Calculated properties

CaBi4O6Br2 in I4/mmm / r2SCAN+D3(BJ) / N(E) within ~0.4 eV of EF 0.118 states/eV per atom / VRH shear modulus G 31.28 GPa / modulus of elasticity (Hill average) 76.94 GPa / single-crystal elastic constant C11 135.6 GPa / single-crystal elastic constant C12 78.78 GPa / single-crystal elastic constant C13 23.47 GPa
IrMn2Al3 in P4/mmm / r²SCAN (remark: doubtful: it relaxed to a cell whose proportions differ from the given one's by over 8%) / magnetic moment per atom 0.9 μ_B/atom
ScInO3 in P2/m, #10 / PBEsol / Sc-site bond length averaged over the 4 nearest neighbours 1.983 Å
1T-PdSe2 in P-3m1 / HSE06 / N(E) within ~0.2 eV of EF 0.294 states/eV per atom / Fermi velocity averaged over the Fermi surface 4.912 10⁵ m/s
double perovskite Sr2AlNbO6 / PBEsol (remark: doubtful) / hole effective mass (harmonic mean over directions) 1.135 mₑ
KSrSiO3F in P-6m2, #187 / SevenNet-0 (machine-learned potential) (remark: without LO-TO splitting) / highest-frequency Γ mode without LO–TO splitting 1080 cm⁻¹
Y9Al3SO2 in P-3m1, #164, +0.75% uniaxial strain along [0001] / PBEsol / calculated band gap 0.0 eV
Pt2Pb5 in R-3m, #166, on the lattice of Pt2Sn5 / r²SCAN / single-crystal elastic constant C33 163.7 GPa / single-crystal elastic constant C44 36.75 GPa / VRH Poisson's ratio 0.405 / longitudinal acoustic velocity (polycrystalline average) 3.371 km s⁻¹ / transverse wave speed cT in a polycrystalline solid 1.350 km s⁻¹ / Debye temperature (elastic) 158.3 K
AsO2 in C2/c / evGW0@r2SCAN / calculated direct gap Eg,dir 4.168 eV
Nb2VNi in Ama2, #40, +0.8% uniaxial strain along [010] / r²SCAN / maximum first-shell bond length around vanadium 3.060 Å / average lateral strain -0.256 %
CaIn2CdCl6 in R3 / PBEsol / a 7.351 Å / cell parameter along the c axis 17.86 Å / density 3.546 g/cm³ / ⟨dNN⟩ 2.726 Å
YRu2Cd3 in P6/mmm, #191 / WC / calculated band gap 0.0 eV
Sr3PtAl2InSi2 in Amm2, #38 / PBEsol / enthalpy of formation -0.5 eV/atom
AlBiO3 in C2/m, +1% biaxial strain in the (001) plane / r²SCAN / threshold energy for strong absorption (10 per micrometer) 3.753 eV / R(589 nm) 16.33 % / n(589 nm) 2.356 / k (589 nm) 0.000 / n(193 nm) 2.027 / k (193 nm) 1.377
Na3GaTe4 in I-42m, #121 / PET-OMat-S (machine-learned potential) (remark: doubtful: it relaxed to a cell whose proportions differ from the given one's by over 8%) / atomic volume 40 Å^3/atom
ScNi2 in Fd-3m, #227, at 10 GPa / r²SCAN / frequency of the lowest Γ-point optical mode (negative values denote imaginary frequencies) 124.2 cm⁻¹
CuGaSi2O6 in R3, #146, -1% biaxial strain in the (0001) plane / rSCAN (remark: doubtful) / hole effective mass (harmonic mean over directions) 5.050 mₑ
C4H6O2Te2 in P-1, #2 / r2SCAN+D3(BJ) / atomic volume 13 Å^3/atom
Mn5NiCu4 in P3m1, #156 / PBEsol (remark: not the ground state) / enthalpy of formation 0.1 eV/atom
MoRh in Pmma / r²SCAN / atomic volume 14 Å^3/atom
HfGeO4 in Pc, #7 / PBEsol / enthalpy of formation -2.7 eV/atom
ordered In2Se0.5S0.5 in R-3m, #166, at 2 GPa / r2SCAN+SOC / calculated band gap 0.0 eV
Hf3Nb2C3N2 in I4/mmm, #139 / PBEsol / a 3.180 Å / cell parameter along the c axis 22.63 Å / density 11.40 g/cm³ / ⟨dNN⟩ 2.220 Å
SiH4 in C2/c, #15 / HSE06+D3 (remark: doubtful: two programs disagree under rev-vdW-DF2) / a 8.496 Å / b-axis lattice constant 4.415 Å / cell parameter along the c axis 8.215 Å